crystal, symmetry, system, method, remark, result
G-phase MnAl₁₂, -, -, DFT (r2SCAN), -, average vacancy-set energy 1.35 eV
ZrPdGe, #62, -, DFT (r2SCAN), -, crystallographic density Dx 8.73 g/cc; energy above the lowest-energy combination of other phases -150 meV/atom; cohesive energy of the solid 5.51 eV atom⁻¹; DOS at the Fermi level 0.06 per eV per atom
CoTi₇(CO₃)₁₆(100) slab, #2, -, DFT (r2SCAN), -, surface energy σ 0.49 J/m2
In₂HfO₅, #62, -, DFT (r2SCAN), -, elongation of the equilibrium crystal shape 1.08; equilibrium crystal shape (ECS) flatness 1.08; dominant facet family's share of the equilibrium crystal shape (ECS) area 55 %; area-averaged γ of the equilibrium crystal shape (ECS) 0.928 J/m2; E_f of a 5 nm nanoparticle -2.371 eV atom⁻¹; sphericity (Wulff construction) 0.87
CdI2-type HfSe₂(0001) slab, -, -, r2SCAN+rVV10, -, E_vac − E_VBM 5.87 eV
CuGeAsTe, #31, -, DFT (r2SCAN), -, formation energy per atom -0.09 eV atom⁻¹
ZnTiNb2O8, C2/c, -, r2SCAN+rVV10, -, computed VBM–CBM gap 3.28 eV
RhPt2, Immm, (110) surface, DFT (r2SCAN), -, vacuum work function 5.55 eV
Y₄Fe₃Al₁₆(001) slab, #123, -, DFT (r2SCAN), "on the YAl side of (001), next to Al and Y, at a higher saddle than the lowest, with the bond at 1.20 Å", r2SCAN transition-state energy for N₂ dissociation 0.124 eV
ZrCoSi(112) slab, #62, -, DFT (r2SCAN), -, vacuum work function 4.05 eV
Fe₃GaAl₂(110) slab, #47, -, DFT (r2SCAN), -, vacuum work function 4.48 eV
L12 TiPd₃(110) slab, #221, -, DFT (r2SCAN), -, vacuum work function 4.36 eV
SrGaAs(210) slab, #62, -, DFT (r2SCAN), "on (210), N next to Ga and Sr, H to As", NH₃ dissociated-state energy with the fragments next to each other (r2SCAN meta-GGA) -0.37 eV
Sr4CuFe3O12, P4/mmm, -, r2SCAN+U, -, bulk modulus B0 149 GPa
tetragonal gamma-LiAlO₂, -, -, DD-r2SCANH, -, computed VBM–CBM gap 8.88 eV
LaCuSb₂(103) slab, #129, -, DFT (r2SCAN), -, vacuum work function 3.93 eV